First-principles data

crystal, case, theory, closest-contact distance between adsorbate F and surface Cu atoms not bonded to each other [angstrom], largest Δr(C–F) upon adsorption [angstrom], largest Δr(C–C) upon adsorption [angstrom]
C₂F₆ on the bare copper (111) surface, "molecular adsorption, coverage 1.14 nm⁻²", r2SCAN+rVV10, 3.07, 0.003, 0.001